HSE06+D3(BJ)//r²SCAN+rVV10 predicts that a 6-atom Mo cluster on monolayer 1T-PtSe2 (lowest form found, unreacted with the surface) (remark: the same calculation in r2SCAN+rVV10 missed its lab check; a larger cell may hold a lower, longer shape; rests on an intact structure that is metastable against reacting with the surface) has an average energy per atom needed to remove all atoms of the cluster from the surface to vacuum as free atoms of 3.43 eV and a fragmentation energy into adsorbed clusters of 4 and 2 atoms of 3.47 eV. detailed balance with unit sticking on rev-vdW-DF2 predicts that NbI4/NbSi2(10-12) (Si-terminated) (remark: this method missed its lab check on binding energies; the surface itself rearranges) has a log10(kd/s⁻¹) for desorption at 200 °C of -25.1, a log10(kd/s⁻¹) for desorption at 300 °C of -17.5 and a log10(kd/s⁻¹) for desorption at 400 °C of -12.2. rev-vdW-DF2 gives a 5-atom Ir cluster on monolayer WSe2 (lowest form found, unreacted with the surface) (remark: the same calculation in r2SCAN+rVV10 missed its lab check; rests on an intact structure that is metastable against reacting with the surface) a fragmentation energy into adsorbed clusters of 3 and 2 atoms of 4.48 eV. RPBE//r²SCAN+rVV10 predicts that the reaction HexSH → C6H13S* + H* (by S-H scission, on the surface's metal atoms; HexSH = hexanethiol) on clean TiN(100) (surface cell area 1.16 nm²) (remark: r2SCAN+rVV10 missed its lab check on barriers; a structure isn't fully relaxed; crowded by its periodic images) has a transition-state energy relative to the adsorbed state of 0.79 eV and a ΔE‡ relative to the separated reactants of 1.10 eV. ωB97M-V/SMD//B3LYP-D4 with no outer waters gives aqueous [ZrCl5(H2O)]⁻ (octahedral, singlet) an energy of the highest occupied molecular orbital of -9.938 eV, an E_LUMO (possibly a diffuse state) of 0.165 eV, a continuum solvation energy of -224.4 kJ mol⁻¹ and an electric dipole moment μ (centre-of-mass origin) of 7.78 D. harmonic transition-state theory on rev-vdW-DF2 gives the reaction Rh(C2H4)2(Cp)* → Rh(C2H4)(Cp)* + C2H4* on Rh(111) precovered with 1.9 (Cp) per nm² (supercell area of 1.57 nm²) (remark: this method missed its lab check on clean surfaces' barriers; only an estimate, as no saddle converged; may be too fast, as any rise to the separated fragments isn't counted) a lg(k_fwd/s⁻¹) at 200 °C of 3.7, a lg(k_fwd/s⁻¹) at 300 °C of 5.7 and a lg(k_fwd/s⁻¹) at 400 °C of 7.1. ωB97M-V/SMD//B3LYP-D4 predicts that the third intermediate in the aqueous cleavage of the Si-O bond of Si(OSi(OH)3)(OH)2-OSi(OH)3 (a cluster model of SiO2) by HF with H3O⁺ (3 further explicit waters, etchant at 1 mol/L, its parts already together, associative path; at this point: adduct) has a Wiberg bond index of the Si–O bond to the leaving group of 0.30, an IAO-derived charge of the silicon center of 1.95 e, a leaving O atom charge (IAO) of -0.85 e and a Wiberg bond index of the newly formed Si–F bond of 0.55. r²SCAN+rVV10 predicts that the reaction O-H* + Si(nPr)Cl3 → O-Si(nPr)Cl2* + HCl (first ligand exchange) on α-cristobalite SiO2(101) terminated by 4.9 non-geminal single silanol groups per nm² (1.63 nm² supercell) has a transition-state interatomic distance of the H–Cl bond made in the reaction of 2.16 Å, a transition-state interatomic distance of the Si–O bond made in the reaction of 1.81 Å, a d(O–H) at the TS (bond cleaved) of 0.99 Å, a d(Si–Cl) at the TS (bond cleaved) of 2.45 Å and a lower-bound estimate of the transition structure's imaginary frequency of 55 cm^-1. RPBE gives atomic Br adsorbed on the clean NiAl(110) surface (coverage of 1.08 nm⁻²) a shortest bond length between an Br atom of the adsorbate and an Al atom of the surface of 2.55 Å. scalar-relativistic Hartree-Fock gives an isolated neutral Hf–Bi atom pair (lowest-energy state found, separate α and β spatial orbitals) (remark: unlike r2SCAN's) a 2M_S at R = 1 Å of 3 and a 2M_S at R = 1.5 Å of 3. r²SCAN+rVV10 predicts that bis(ethylcyclopentadienyl)ruthenium adsorbed on a full inhibitor layer of trimethylamine (bound by NMe3 → C3H8N* + ½ H2; 3.2 per nm²) on clean Ru(0001) (surface cell area 1.57 nm²) (remark: not checked against measurements) has a ΔE_ads for the molecularly adsorbed state (negative = stable) of -0.83 eV. r2SCAN meta-GGA predicts that H interstitial near the Si(110) interface with SiO2 (0.0 Å into the Si from interface 2, bonded to 1 O at charge +1, bonded to 1 Si at charge -1, Fermi level at the VBM of Si, against H2 molecules) (remark: one site in one model; a charge may be bound only by the small cell; not checked against measurements) has a formation energy of the defect with charge q = 0 of 1.41 eV.